Computed values

| Crystal | Case | Theory | Remark | out-of-plane IR intensity per cell [km/mol] |
|---|---|---|---|---|
| bare Ru(0001) surface | band of the bend of CH bonded to two C and two Ru (mixed with the bend of CH bonded to two C and Ru; the highest in wavenumber of 3 such; one mode per cell) at the reacting site after the step RuCp2 → C10H9Ru* + H* (RuCp2 dissociates at a C-H bond of a ring), simulation cell of 1.0 nm² | r2SCAN+rVV10 | not checked against measurements; the product may have lower forms | 0.0 |